DFT results

AlCo2CuGaTi (space group Pmm2, #25), ordered Pmm2 structure with 50% unlike-atom pairs | DFT (PBEsol) | formation enthalpy: -0.39 eV atom⁻¹
Zr4GaCdC2 (space group P-6m2) | PET-MAD-S 1.6 (machine-learned potential) | formation enthalpy: -0.76 eV atom⁻¹
AgCl3Mg (space group P21/m, #11) | DFT-LDA (remark: doubtful: it includes the strain energy of another functional's geometry) | formation enthalpy: -1.41 eV atom⁻¹
Ag2Al3 (space group I4/mmm, #139) | PET-OMat-S (machine-learned potential) | formation enthalpy: 0.02 eV atom⁻¹
AuInSn (space group R3m) | MS-PBEl | formation enthalpy: -0.08 eV atom⁻¹
cubic titanium trialuminide | DFT (PBEsol) | formation enthalpy: -0.38 eV atom⁻¹; vs measured: TiAl3 (I4/mmm): formation enthalpy = -146.44 kJ/mol (298 K)
AlAs2GaPt10 (space group I4/mmm, #139) | SevenNet-l3i5 (machine-learned potential) | formation enthalpy: -0.46 eV atom⁻¹
MnTiVS4 (space group Cm) | DFT-LDA (remark: doubtful: it includes the strain energy of another functional's geometry) | formation enthalpy: -1.27 eV atom⁻¹